Simulation summary

OZn, N_O, charge state +1, 2 unpaired electrons, free-carrier scattering neglected, defect concentration 1 × 10²⁰ cm⁻³ by HSE06 (partly with r2SCAN force constants) + T-matrix and Boltzmann transport (remark: the same calculation in r2SCAN missed its lab check on dopants that give free carriers; the defect's scattering is probably a little low; leaves out scattering by the defect's spin or reorientation; from a small supercell, whose images affect the defect strongly; the longest shear waves are probably too slow) → mean phonon-defect scattering rate at 0.5 THz (force-constant perturbation only) 0.64 ns⁻¹, mean phonon-defect scattering rate at 1 THz (force-constant perturbation only) 13 ns⁻¹
AsGa, Ptᵢ, most favourable atomic arrangement for each defect charge by DFT-HSE06 → minimum principal component of the elastic dipole tensor for q = 0 (positive = expansive) 7.4 eV, middle principal value of the elastic dipole tensor P_ij at q = 0 (positive = expands the crystal) 7.4 eV, P_1 in the 0 charge state (elastic dipole principal values ordered P_1 ≥ P_2 ≥ P_3, positive for dilatation of the crystal) 7.7 eV
amorphous HfSiO4, reaction Si-O + NH3 → Si-NH2 + H-O of one molecule with one Si-O bond, at one 1.6 Å bond picked for a low transition state, with the attacked Si bonded to 4 O, and the leaving O to 2 Si at an angle of 130° to the bond by r2SCAN on r2SCAN+rVV10 geometries (remark: the same calculation in r2SCAN+rVV10 missed its lab check on reaction energies; a learned potential made the glass; the search is unsure in glasses with a metal; the attacked bond doesn't fully break) → energy of reaction from the separated gas molecule and glass, negative when energetically favored -0.17 eV
quartz (O₂Si) (space group P3₂21, trigonal), nearest-neighbor S_O–Mg_Si pair, charge -1, spin 1/2, about C1 symmetry, nucleus: Mg with 3 O at 1.83 to 1.89 Å and 1 S at 2.53 Å, part of the defect, 2.53 Å from the atom with the most spin by r2SCAN on HSE06 geometries → e²qQ/h for ²⁵Mg 27.1 MHz, integrated spin magnetization in the atom's Voronoi volume -0.003 electrons
OsSi (space group Pm-3m), free-standing 2.97 nm thick (111) film, 35 atomic layers, both faces Si-terminated, 300 K, current along [10-1] by PBEsol on rescaled r2SCAN geometries (remark: not checked against measurements) → ballistic conductance per unit width G/W 14.8 G₀/nm, ballistic conductance normalised to cross-sectional area 0.385 ×10¹⁵ S/m², ballistic conductance per unit area relative to bulk 0.819, σ/σ_bulk in the constant relaxation time approximation with τ = τ_bulk 0.556
3C-CSi (space group F4̄3m, cubic), Mo_Si, 3C polytype, charge 0, spin 1, about Td symmetry, nucleus: Mo with 4 C at 2.03 Å, part of the defect and with the most spin by DFT-HSE06 (remark: transition-metal guests' couplings missed their lab check; the orbital term is left out, and may be large) → isotropic ⁹⁵Mo hyperfine coupling a 55.2 MHz, anisotropic ⁹⁵Mo hyperfine constant b (A∥ = a + 2b) 0.00 MHz
GaN(101̄0) (clean surface), Ti atom (bonded to 4 N, and to N of the surface) of intact adsorbed Ti(NMe2)4, 1.01 nm⁻² coverage by HSE06 ΔSCF on r2SCAN+rVV10 geometries (remark: its lab check passed, but had no case like this; partly dissociated, with a bond stretched by over 18%; its calibration, in a metal, may not carry over; less sure, as electrons probably drifted into a level that the hole pulls down; less sure for a transition metal in a compound) → E_B(Ti 2p3/2) (adsorbate-free surface E_vac = 0, calibrated to one experimental line) 461.55 eV
amorphous Ga-Zn oxide (Ga:Zn = 1:2), O atom (bonded to 1 Ga and 3 Zn; 3.60 Å from the defect) at interstitial H (charge -1; as H on metal; nearest metals Zn at 1.6 Å, Zn at 1.6 Å, Ga at 3.0 Å, Zn at 3.5 Å and Zn at 3.6 Å) by DFT-r2SCAN (remark: not checked against measurements; a learned potential made the glass; usually not the lowest form at this charge; includes a lasting rearrangement of the glass; without the cell's charged background, about 0.2 eV higher per unit of positive charge; with the core hole its sign may differ) → initial-state oxygen 1s core-electron binding energy minus its mean value in the film without defects 0.02 eV, initial-state ΔBE(O 1s) vs. the same atom without the defect 0.23 eV
the reaction IrCp(CO)2* → Ir(CO)2* + (Cp)* on Ir(211) precovered with 7.7 NH per nm², 1.82 nm² cell by harmonic transition-state theory on r2SCAN+rVV10//rev-vdW-DF2 (remark: the same calculation in rev-vdW-DF2 missed its lab check on clean surfaces' barriers; the barrier may be too high, as the path starts above the reactants' lowest state; may be too fast, as any rise to the separated fragments isn't counted) → log10(k_1/s⁻¹), forward step, T = 200 °C 8.7, log10(k_1/s⁻¹), forward step, T = 300 °C 9.6, log10(k_1/s⁻¹), forward step, T = 400 °C 10.2, log10 γ (reaction probability per gas-phase collision with the surface, no blocking by the layer, 300 °C) 0.0
diffusion of the pair of substitutional O and a vacancy on N sites along the Σ17 (410)[001] symmetric tilt grain boundary in rock-salt TiN by RPBE (remark: not checked against measurements) → segregation energy of the defect from the TiN lattice interior (negative = trapped at the boundary) -0.08 eV
amorphous In-Ga oxide (In:Ga = 2:1), In atom (bonded to 6 O; to 5 O without the defect; 2.73 Å from the defect) at an O vacancy holding two H (charge +2; as one H on metal and a hydroxyl; the missing O was bonded to 2 In and 2 Ga; nearest metals Ga at 1.9 Å, In at 2.2 Å, In at 2.3 Å, Ga at 3.3 Å and Ga at 3.5 Å) by DFT-r2SCAN (remark: not checked against measurements; a learned potential made the glass; without the cell's charged background, about 0.2 eV higher per unit of positive charge; with the core hole its sign may differ) → initial-state indium 1s core-electron binding energy minus its mean value in the film without defects -0.01 eV, initial-state ΔBE(In 1s) vs. the same atom without the defect 0.15 eV
slab of GaN with Si₃N₄-covered polar faces, N atom (bonded to 1 H at 1.02 Å and 2 Si at 1.75 to 1.89 Å; 3.5 Å from the defect's centre; 1.9 Å into the amorphous Si3N4 from the interface at the N face (000-1) of GaN) at an N vacancy (charge -1; 5.3 Å into the amorphous Si3N4 from the interface at the N face (000-1) of GaN) in a stack by r2SCAN ΔSCF on HSE06 geometries (remark: atoms' shifts narrowly missed their lab check; one small model of the interface; includes this model's interface dipole) → ΔE_B(N 1s) with respect to the mean E_B inside the GaN without the defect -0.13 eV
gas-phase reaction WO₂(NH₂)Cl + NH₃ → WO₂(NH₂)₂ + HCl by ωB97M-V//ωB97X-D3(BJ) (remark: this method missed its lab check on transition metals' reaction enthalpies) → enthalpy of reaction at 298 K 50.1 kJ mol⁻¹, Δ_rG(100 °C, 1 bar) 52.5 kJ mol⁻¹, Δ_rG(200 °C, 1 bar) 52.8 kJ mol⁻¹, Δ_rG(300 °C, 1 bar) 52.9 kJ mol⁻¹, Δ_rG(400 °C, 1 bar) 52.8 kJ mol⁻¹
SiO₂/Si₀.₇₅Ge₀.₂₅(110) strained to Si, O atom (bonded to 1 Si at 1.60 Å and 1 P at 1.60 Å with an angle of 148°; bonded to the added P; 3.0 Å into the amorphous SiO2 from the interface) at a Si dangling bond (backed by three O) with P in place of the Si (charge 0; 4.3 Å into the amorphous SiO2 from the interface) in a stack by HSE06 ΔSCF (remark: atoms' shifts narrowly missed their lab check; one small model of the interface) → E_B − ⟨E_B⟩ for O 1s (average taken inside the amorphous SiO₂ without the defect) -0.08 eV
AlP (F-43m) with C on 3.12% of the P sites (7.6×10²⁰ cm⁻³), periodic array of neutral dopants, at the undoped r2SCAN lattice, no spin-orbit coupling by HSE06 on r2SCAN geometries (remark: not checked against measurements) → change in energy on doping of the lowest level arising from the conduction band edge splitting 0.031 eV, fraction of conduction-band-edge spectral weight in the lowest of the split levels 66 %, shift of the second-lowest split CBM level upon doping 0.131 eV, spectral weight of the second-lowest sublevel of the split CBM 33 %
Mo(NH₃)P(PF₃)₄ adsorbed on the Mo/N-terminated (001) surface of β-Mo₂N by RPBE//rev-vdW-DF2 (remark: the same calculation in rev-vdW-DF2 missed its lab check) → reaction energy of formation from solid molybdenum and the gases HF, PH₃, NH₃ and H₂ -7.37 eV
wet-etch scission of the Si-Si bond of the phosphorus-doped silicon model cluster Si(OH)₃-SiH₂PH₂ by OH⁻, associative pathway, 3 additional explicit waters, etchant concentration 1 mol/L by LC-ωPBE-D3(BJ)/SMD//B3LYP-D4 (remark: this method missed its lab check) → free energy of activation ΔG_act (25 °C, max. rise from reactants or any prior minimum) 55.4 kJ mol⁻¹, common logarithm of the transition-state theory (TST) rate per bond per second in 1 molar etchant at 25 °C 3.1
elementary step HCHO* → HCO* + H* on C₂H₅-covered Ru(0001) with 5.9 preadsorbed C₂H₅ per nm², 1.02 nm² of surface per periodic cell by rev-vdW-DF2 (remark: this method missed its lab check on clean surfaces' barriers; the layer rearranges into a higher form than its reference, and a lower one may exist; an adsorbed state may be short-lived) → E_a,rev (from separately adsorbed products) 0.57 eV
a Ge dangling bond (backed by two Ge and one O) near the interface of GeO2 on Ge(001), 0.9 Å into the Ge from interface 1, total charge 0, reaction: among the atoms of Ge-H + HCl, a step that breaks Ge-H and O-H and forms Ge-Cl and H-H by RPBE (remark: one path at one site in one model; a more direct path may be much lower; not checked against measurements) → transition state (TS) energy with the non-interacting neutral passivated defect and HCl gas molecule as the reference 2.22 eV
clean monoclinic ZrO₂(1̄11) surface, ligand transfer O* + COF2 → O-COF* + F*, which hands F to a top Zr atom (originally bonded to 6 O), simulation cell with a 1.33 nm² cross-section parallel to the surface by RPBE//r2SCAN+rVV10 (remark: not checked against measurements; a higher saddle may lie on the way; a lower path may exist; the ligand ends on another atom; the saddle covers only a later part of the step; the saddle covers only part of the step) → reverse reaction barrier 1.49 eV
O diffusion along the Σ9 (221)[11̄0] symmetric tilt grain boundary in bcc Mo by DFT-PBEsol (remark: the same calculation in r2SCAN missed its lab check) → energy difference between substitutional O and the most stable state of O there 0.44 eV, energy difference between interstitial O and the most stable state of O there 0.00 eV
the second intermediate in the aqueous oxidation of the Ge-Ge bond of GeH2(OH)-GeH3 (a cluster model of germanium) by H2SO5, 3 further explicit waters, etchant at 1 mol/L, its parts already together, multistep oxidation; at this point: adduct by ωB97M-V/SMD//B3LYP-D4 → Ge–Ge(leaving group) Wiberg bond index 0.97, intrinsic atomic orbital (IAO) charge on the Ge center 0.66 e, IAO charge on the leaving Ge 0.28 e
β-Ga2O3 (space group C2/m), Ca on Ga's site next to a vacancy of O, charge +2, spin 1/2, on the Ga site with 4 O at a mean 1.84 Å and the O site with 3 Ga at a mean 1.91 Å, about C1 symmetry, nucleus: Ga with 6 O at 1.92 to 2.08 Å, 2.06 Å from the atom with the most spin by PBEsol on HSE06 geometries (remark: the isotropic part lacks core polarization) → ⁶⁹Ga isotropic hyperfine coupling -47.6 MHz, axial hyperfine coupling constant b of ⁶⁹Ga (with A∥ = a + 2b) -0.40 MHz
hydroxylated m-HfO₂(1̄11) (2.3 terminal OH, 2.3 bridging OH and 2.3 H₂O per nm²), reaction O-H* + GaMe3 → O-GaMe2* + CH4 (first ligand exchange), cell cross-section 1.31 nm² parallel to the surface by RPBE//r2SCAN+rVV10 (remark: r2SCAN+rVV10 missed its lab check on barriers; other bonds change too) → E_a from the adsorbed state 0.45 eV, ΔE‡_overall, largest rise from any state to a subsequent one, desorption step included 0.76 eV